{"formula": "3C-silicon carbide", "case": "Be on the C site (BeC)", "xc": "DFT (r2SCAN)", "remark": "this charge state isn't settled", "closest beryllium–carbon distance, charge state +2 [Å]": 1.83, "Δr(Be) from the lattice site, q = +2 [Å]": 1.89}